DFT results

rev-vdW-DF2 predicts that an ordered monolayer of the phosphonic acid C12H24F3O3P (R-PO(OH)2 → RPO3H* + ½ H2, R = 12,12,12-trifluorododecyl) on clean Al(111) single-crystal surface (remark: not checked against measurements; a thicker slab binds a little more weakly; a small difference, which magnifies errors) has a differential reaction energy per molecule from 3.63 to 4.15 molecules/nm² (negative = favorable) of -3.2 eV and a differential reaction energy per molecule from 4.15 to 4.84 molecules/nm² (negative = favorable) of -2.9 eV.
optB88-vdW on rev-vdW-DF2 geometries predicts that an ordered monolayer of the alcohol C10H5F17O (R-OH → RO* + H*, R = 1H,1H,2H,2H-perfluorodecyl, H* on a surface anion) on bare (-111) surface of the monoclinic polymorph of ZrO2 (remark: not checked against measurements; a small difference, which magnifies errors; at one density or more, protons moved, so the layer isn't quite the equation's product) has a differential reaction energy per molecule from 2.25 to 3.38 molecules/nm² (negative = favorable) of -2.1 eV.
optB88-vdW on rev-vdW-DF2 geometries gives an ordered monolayer of the thiol C2H6S (R-SH → RS* + H*, R = ethyl, H* on a surface anion) on bare rutile TiO2(110) (remark: not checked against measurements; sensitive to the slab's thickness; a small difference, which magnifies errors; at one density or more, not every molecule is bonded to the surface; at one density or more, protons moved, so the layer isn't quite the equation's product) a differential reaction energy per molecule from 3.49 to 5.23 molecules/nm² (negative = favorable) of -0.4 eV.
rev-vdW-DF2 gives an ordered monolayer of the alkene C14H28 (C-H* + R-CH=CH2 → C-CH2CH2R*, R = dodecyl) on H-capped diamond(111), each top C atom bonded to exactly one H (remark: not checked against measurements; a small difference, which magnifies errors) a differential reaction energy per molecule from 3.65 to 4.56 molecules/nm² (negative = favorable) of -1.8 eV and a differential reaction energy per molecule from 4.56 to 5.21 molecules/nm² (negative = favorable) of -1.1 eV.
BEEF-vdW on rev-vdW-DF2 geometries gives an ordered monolayer of the alcohol C4H10O (R-OH → RO* + H*, R = butyl, H* on a surface anion) on bare β-Ga2O3(010) (remark: not checked against measurements; the uncoated surface has a lower, rebuilt form; a small difference, which magnifies errors; at one density or more, includes a rearrangement of the surface) a differential reaction energy per molecule from 1.46 to 2.91 molecules/nm² (negative = favorable) of -1.1 eV and a differential reaction energy per molecule from 2.91 to 4.37 molecules/nm² (negative = favorable) of -1.2 eV.
BEEF-vdW on rev-vdW-DF2 geometries gives an ordered monolayer of the alkyne C12H5F17 (Si-H* + R-C≡CH → Si-CH=CHR*, R = 1H,1H,2H,2H-perfluorodecyl) on Si(110) with every atop Si site capped by one H atom (remark: not checked against measurements; a small difference, which magnifies errors) a differential reaction energy per molecule from 2.39 to 3.19 molecules/nm² (negative = favorable) of -2.6 eV.
rev-vdW-DF2 gives an ordered monolayer of the sulfonic acid C12H26O3S (R-SO3H → RSO3* + H*, R = dodecyl, H* on a surface anion) on bare AlN(10-10) (remark: not checked against measurements; a small difference, which magnifies errors) a differential reaction energy per molecule from 2.59 to 3.24 molecules/nm² (negative = favorable) of -6.1 eV and a differential reaction energy per molecule from 3.24 to 4.32 molecules/nm² (negative = favorable) of -3.4 eV.
rev-vdW-DF2 predicts that an ordered monolayer of the phosphonic acid C11H25O4P (R-PO(OH)2 → RPO3H* + ½ H2, R = 11-hydroxyundecyl) on bare Ag(111) (remark: not checked against measurements; a small difference, which magnifies errors) has a differential reaction energy per molecule from 3.47 to 3.97 molecules/nm² (negative = favorable) of -2.4 eV and a differential reaction energy per molecule from 3.97 to 4.63 molecules/nm² (negative = favorable) of -1.7 eV.
r²SCAN+rVV10 on rev-vdW-DF2 geometries predicts that an ordered monolayer of the aminosilane C12H29NSi (O-H* + R-SiMe2(NMe2) → O-SiMe2R* + HNMe2, R = octyl) on hydroxylated α-Al2O3(1-102) (terminal OH: 4.1 per nm², bridging OH: 4.1 per nm²) (remark: not checked against measurements; a small difference, which magnifies errors) has a differential reaction energy per molecule from 2.05 to 2.74 molecules/nm² (negative = favorable) of -0.8 eV.
r²SCAN+rVV10 on rev-vdW-DF2 geometries gives an ordered monolayer of the phosphonic acid C8H19O3P (R-PO(OH)2 → RPO3H* + ½ H2, R = octyl) on clean Cu(110) single-crystal surface (remark: not checked against measurements; a thicker slab binds a little more weakly; a small difference, which magnifies errors) a differential reaction energy per molecule from 3.19 to 3.72 molecules/nm² (negative = favorable) of -4.1 eV and a differential reaction energy per molecule from 3.72 to 4.46 molecules/nm² (negative = favorable) of -3.2 eV.